Crystal; Symmetry; Case; Theory; Result; measured
Zr2Ag; I4/mmm; at 1.5 GPa; PET-OMat-S (machine-learned potential); lowest zone-center optical phonon frequency (negative if imaginary) 114.7 cm^-1; -
Sn4S7Se; P3m1; -; PET-MAD-S 1.6+D3(BJ) (machine-learned potential); lowest zone-center optical phonon frequency (negative if imaginary) 19.03 cm^-1; -
In3SbP2; I-4m2, no. 119; -0.5% biaxial strain in the (110) plane; r2SCAN; lowest zone-center optical phonon frequency (negative if imaginary) 44.94 cm^-1; -
wurtzite InN; P63mc; -; GFN1-xTB (tight binding); lowest zone-center optical phonon frequency (negative if imaginary) 67.88 cm^-1; -
B6N5P; R3; -; PBEsol; "lowest zone-center optical phonon frequency (negative if imaginary) 371.2 cm^-1; ε∞ (isotropic average) 5.665; mean long-wavelength refractive index 2.380; birefringence (ne − no) 0.051"; -
Hf2Au; I4/mmm; -; SevenNet-l3i5 (machine-learned potential); lowest zone-center optical phonon frequency (negative if imaginary) 73.69 cm^-1; -
WCrO6; P4/mmm, no. 123; -; PET-MAD-S 1.6 (machine-learned potential); lowest zone-center optical phonon frequency (negative if imaginary) -599.0 cm^-1; -
tetragonal HfO2; -; -; LDA; lowest zone-center optical phonon frequency (negative if imaginary) 108.0 cm^-1; -
Mg2Zn3S4Se; R3m, no. 160; -; r2SCAN; lowest zone-center optical phonon frequency (negative if imaginary) 40.24 cm^-1; -
InWO3; Pm-3m, no. 221; +1.5% uniaxial strain along [001]; PBEsol; lowest zone-center optical phonon frequency (negative if imaginary) 94.92 cm^-1; -
FeNi2; I4/mmm, no. 139; -; EAM (force field); lowest zone-center optical phonon frequency (negative if imaginary) 183.0 cm^-1; -
rhombohedral Bi2Se3; -; -; GFN1-xTB (tight binding); lowest zone-center optical phonon frequency (negative if imaginary) 46.17 cm^-1; -
NaCa2Ta3O10; P4/mmm; -; MACE-MPA-0 (machine-learned potential); lowest zone-center optical phonon frequency (negative if imaginary) -113.4 cm^-1; -
FeBO3; R-3c, no. 167; on the lattice of ScBO3; PBEsol; lowest zone-center optical phonon frequency (negative if imaginary) -50.80 cm^-1; -
Al2B4N5As; Amm2, no. 38; -; PET-MAD-S 1.6+D3(BJ) (machine-learned potential); lowest zone-center optical phonon frequency (negative if imaginary) -172.2 cm^-1; -
rock-salt AgCl; -; -1% biaxial strain in the (001) plane; LDA; "lowest zone-center optical phonon frequency (negative if imaginary) 112.2 cm^-1; ε∞ (isotropic average) 5.800; mean long-wavelength refractive index 2.408; birefringence (ne − no) -0.037"; "unstrained AgCl (Fm-3m): refractive index = 2; unstrained AgCl (NaCl type, Fm-3m): electronic permittivity = 4 (infrared reflectivity oscillator fit)"
1T-HfSe2; P-3m1, no. 164; -; r2SCAN+rVV10; lowest zone-center optical phonon frequency (negative if imaginary) 104.2 cm^-1; -
ZrSi5N8; R-3m, no. 166; -; GFN1-xTB (tight binding); lowest zone-center optical phonon frequency (negative if imaginary) 154.4 cm^-1; -
ThRh2Si2; I4/mmm; +2.4% biaxial strain in the (100) plane, other dimensions held; PBEsol; lowest zone-center optical phonon frequency (negative if imaginary) 104.9 cm^-1; -
Y4Sc2InGaN8; Pm, no. 6; -; PET-OMat-S (machine-learned potential); lowest zone-center optical phonon frequency (negative if imaginary) -49.00 cm^-1; -
SrZn2Ga2; P4/nmm; -; SevenNet-l3i5 (machine-learned potential); lowest zone-center optical phonon frequency (negative if imaginary) 29.81 cm^-1; -
TiSiC2; R3m; on the lattice of GeSiC2; PBE; lowest zone-center optical phonon frequency (negative if imaginary) -152.7 cm^-1; -
CoCu; P4/nmm, no. 129; -; PET-OMat-S (machine-learned potential); lowest zone-center optical phonon frequency (negative if imaginary) 131.4 cm^-1; -
Sc3YAlN5; R3m; -; PET-MAD-S 1.6 (machine-learned potential); lowest zone-center optical phonon frequency (negative if imaginary) 118.7 cm^-1; -